We ran r2SCAN on MgO2Zn [C2/m, no. 12] (-3% biaxial strain in the (001) plane) and found that its d_max from Zn to its first coordination shell is 2.157 Å and its relative change in the (001) interplanar spacing is 2.030 %.
We ran PBEsol on FeGaIr2PdTi2Zn [I212121, no. 24] (+1.2% uniaxial strain along [100]) and found that its d_max from Zn to its first coordination shell is 3.320 Å and its average transverse strain is -0.455 %.
When HgMg2S4Zn [Cm, no. 8] (+3% biaxial strain in the (010) plane) is calculated with HSE06, the d_max from Zn to its first coordination shell is 2.394 Å and the relative change in the (010) interplanar spacing is -2.405 %.
We ran r2SCAN on Sr3Zn2Sn2 [Immm] (-3% biaxial strain in the (001) plane) and found that its d_max from Zn to its first coordination shell is 2.666 Å and its relative change in the (001) interplanar spacing is 2.383 %.
We ran r2SCAN+rVV10 on C4H10Cl2N10Zn [C2/c, no. 15] (at 12 GPa) and found that its d_max from Zn to its first coordination shell is 1.942 Å and its (V − V_0)/V_0 is -24.22 %.
We ran r2SCAN on CuMgRuZn [Pmmm, no. 47] (+1.2% biaxial strain in the (001) plane) and found that its d_max from Zn to its first coordination shell is 2.847 Å and its relative change in the (001) interplanar spacing is -1.001 %.
When Cd6MgZnS6Se2 [Fmm2] (+1.2% biaxial strain in the (010) plane) is calculated with r2SCAN, the d_max from Zn to its first coordination shell is 2.385 Å and the relative change in the (010) interplanar spacing is -1.155 %.
When CdCu4Ge2S2Se6Zn [Cm, no. 8] (at 3 GPa) is calculated with HSE06, the d_max from Zn to its first coordination shell is 2.490 Å and the (V − V_0)/V_0 is -4.158 %.
We ran r2SCAN on Cd3Hg2ZnTe6 [Cm] (-1.5% biaxial strain in the (001) plane) and found that its d_max from Zn to its first coordination shell is 2.680 Å and its relative change in the (001) interplanar spacing is 1.322 %.
We ran HSE06 on MgZn3STe3 [Amm2] (+1% uniaxial strain along [100]) and found that its d_max from Zn to its first coordination shell is 2.698 Å and its average transverse strain is -0.284 %.
When AgZn5 [Cmmm, no. 65] (-0.75% uniaxial strain along [010]) is calculated with r2SCAN, the d_max from Zn to its first coordination shell is 2.795 Å and the average transverse strain is 0.223 %.
When Cl6MgZn2 [C2/m, no. 12] (-1.5% biaxial strain in the (001) plane) is calculated with r2SCAN+rVV10, the d_max from Zn to its first coordination shell is 2.466 Å and the relative change in the (001) interplanar spacing is 1.578 %.